Computed values

formula & system & method & remark & standard deviation σ of ΔE$_f$(q = 0) over sites adjoining voids [eV] & standard deviation σ of ΔE$_f$(q = -1) over sites adjoining voids [eV] & standard deviation σ of ΔE$_f$(q = -2) over sites adjoining voids [eV] \\
\hline
an interstitial O2 molecule in amorphous InGaZnO4 & Fermi level at the conduction band minimum, against O2 gas & hybrid DFT (HSE06) & a learned potential made the glass; not checked against measurements, and a related check on crystals missed; without dispersion & 0.46 & 0.30 & 0.32 \\